Simulation summary

According to rev-vdW-DF2//r2SCAN+rVV10, the removal of one surface atom as CCl(g) on diamond(111), with one H on each top C atom, after replacing 13.7 H per nm² by Cl (0.88 nm² cell) (remark: not checked against measurements; an upper bound; its electronic state is in doubt; this coverage is unstable against its neighbours, or a lower structure was missed) has a removal energy (at the easiest site found, with any ligands taken from the surface) of 5.69 eV.

At the r2SCAN ΔSCF level, a Ga atom (neighbours O at 1.75, 1.78 and 1.80 Å; nearest metal Zn at 3.12 Å; 2.46 Å from the defect) at an O vacancy (charge +2; the missing O was bonded to 1 Ga and 2 Zn; nearest metals Zn at 2.1 Å, Zn at 2.1 Å, Ga at 2.5 Å, Zn at 2.9 Å and Zn at 3.3 Å) in a-Ga-Zn-O (cation ratio Ga:Zn = 1:2) (remark: not checked against measurements; a learned potential made the glass; includes a lasting rearrangement of the glass; without the cell's charged background, about 0.2 eV higher per unit of positive charge) shows a core-level Ga 2p binding-energy shift (relative to its element's mean in the defect-free film) of 0.95 eV.

At the DFT (r2SCAN) level, W at the Σ3 (112)[1-10] symmetric tilt grain boundary in fcc Cu (substituting on the most compressed Cu site, one solute atom per 0.63 nm²) (remark: this method missed its lab check) shows a segregation energy from a substitutional site in bulk Cu (negative if bound) of 0.30 eV.

At the r2SCAN-D4//ωB97X-D3(BJ) level, gas-phase DEA of GaCl$_2$(hmds) releasing the bis(trimethylsilyl)amide anion and neutral GaCl$_2$ (hmds: bis(trimethylsilyl)amido) (remark: not checked against measurements) shows a thermochemical threshold energy at 0 K of 1.25 eV.

At the ωB97M-V/C-PCM//B3LYP-D4 level, the aqueous reaction of HCl with WO$_2$(OH)-NHWO$_2$OH (a model cluster for the oxidised surface of tungsten nitride) that breaks the W–N bond (3 additional explicit water molecules, 1 M preassociated etchant, incoming ligand binds to the metal first) (remark: this method missed its lab check; includes the metal's uptake of water; the metal may hold too few waters; forms with a further bridge, which can be much lower, were left out) shows a Gibbs energy of the reactant complex relative to the separated reactants (25 °C) of -69.3 kJ/mol, a Gibbs energy of the first transition state relative to the separated reactants (W-Cl forms, 25 °C) of -54.8 kJ/mol, a Gibbs energy of the intermediate relative to the separated reactants (with the bond whole and a new group other than water on the metal, 25 °C) of -99.7 kJ/mol, a Gibbs energy of the second transition state relative to the separated reactants (W-N breaks, 25 °C) of -58.9 kJ/mol and a Gibbs energy of the product complex relative to the separated reactants (25 °C) of -135.3 kJ/mol.

According to r2SCAN molecular dynamics, the recoil ejection of N from the surface of free monolayer of h-BN (kick 50° from the outward normal at a random open azimuth to the N atom, which has 3 N-B bonds to the surface and is outermost, 4.06 nm² cell at 0 K) (remark: it probably has to squeeze past another atom; from the kinematics of one elastic head-on hit from behind, so not a sputtering threshold) has a minimum He ion energy to give the threshold recoil of 30.5 eV, a minimum Ne ion energy to give the threshold recoil of 21.8 eV, a minimum Ar ion energy to give the threshold recoil of 27.4 eV, a minimum Kr ion energy to give the threshold recoil of 42.9 eV, a minimum Xe ion energy to give the threshold recoil of 60.5 eV and a minimum electron energy to give the threshold recoil of 120 keV.

At the collision theory for hard spheres 5 Å across level, the gas-phase ligand exchange Cu(iPr-amd) + BCl3 → CuCl + BCl2N(C(CH3)(NCH(CH3)2))(CH(CH3)2) (iPr-amd: N,N'-diisopropylacetamidinate) (remark: not checked against measurements; no saddle was found, and the real rate may be far lower; the pair may be trapped as a complex) shows a log10 of an upper bound on the rate constant in cm³ molecule⁻¹ s⁻¹ (100 °C, high-pressure limit) of -9.6, a log10 of an upper bound on the rate constant in cm³ molecule⁻¹ s⁻¹ (200 °C, high-pressure limit) of -9.5, a log10 of an upper bound on the rate constant in cm³ molecule⁻¹ s⁻¹ (300 °C, high-pressure limit) of -9.5 and a log10 of an upper bound on the rate constant in cm³ molecule⁻¹ s⁻¹ (400 °C, high-pressure limit) of -9.5.

At the HSE06-D3(BJ)//r2SCAN+rVV10 level, the reaction Hf(acac)2* + F* + Hacac(g) → Hf(acac)3* + HF(g) at a top Hf atom (originally bonded to 6 F) on amorphous HfOF2 (1.39 nm² cell) (remark: not checked against measurements; a state may be metastable; crowded by its periodic images; one site of one small amorphous model) shows a reaction energy of the ligand's uptake of -0.16 eV.